DFT results

1. Zr2PuNa2Se6 (C2/m): HSE06 calculated band gap 0.00 eV
2. CdCaRbBr5 (C2/c): r2SCAN r²SCAN bandgap excluding SOC 3.95 eV
3. MgTi2S4 (C2/m): r2SCAN titanium 3d occupation number per atom 2.7, centre of gravity of the occupied Ti 3d states with respect to the Fermi energy -2.95 eV, sulfur 3p occupation number per atom 4.9, centre of gravity of the occupied S 3p states with respect to the Fermi energy -3.94 eV
4. Zn11IrHf (C2/m): r2SCAN reflectivity at 450 nm 52 %, reflectivity at 550 nm 54 %, reflectivity at 633 nm 58 %, reflectivity at 650 nm 58 %
5. NpPa6N12 (R-3): r2SCAN shortest Np–N distance 2.16 Å, shortest Pa–N distance 2.24 Å
6. bismuth diselenide (BiSe2) (C2/m): r2SCAN+rVV10 shifted to the HSE06 gap refractive index at 589 nm for light polarized along b 4.45, refractive index n for 589 nm light polarised almost normal to the a–b plane 4.22, principal refractive index at 589 nm (4° from a) 5.61
7. CrTl3Sb2Se6 (C2/m): r2SCAN+rVV10 electron m* at 3° relative to [10−1] 0.28 mₑ, electron m* at 10° relative to [101] 0.44 mₑ, electron effective mass along b 0.52 mₑ
8. Zn8Au3Ag (Fmmm): r2SCAN EFG V_zz (Ag) 7.22 ×10²¹ V/m², EFG asymmetry parameter η at the Ag site 0.68
9. RuBa2H6 (Fm-3m): r2SCAN mean atoms-in-molecules (AIM) basin volume for Ba 26.3 Å³, mean atoms-in-molecules (AIM) basin volume for Ru 17.2 Å³, mean atoms-in-molecules (AIM) basin volume for H 9.9 Å³
10. C30H18CuN2O8Re2S10 (P-1): r2SCAN+rVV10 EFG V_zz (N) -3.93 ×10²¹ V/m², EFG asymmetry parameter η at the N site 0.85, unsigned quadrupole coupling constant (QCC) of N 1.94 MHz, highest-frequency N NQR line 1.87 MHz, EFG V_zz (Cu) -12.2 ×10²¹ V/m², EFG asymmetry parameter η at the Cu site 0.25
11. Mg5PdZn4 (P4/mmm): r2SCAN PDOS(E_F) of palladium 4d orbitals per eV per atom of Pd 0.12, PDOS(E_F) of zinc 3d orbitals per eV per atom of Zn 0.004
12. GaLaO2S (P4mm): r2SCAN shifted to the HSE06 gap n(E ⊥ c) at 589 nm 2.21, index of refraction for c-polarized light (589 nm) 2.28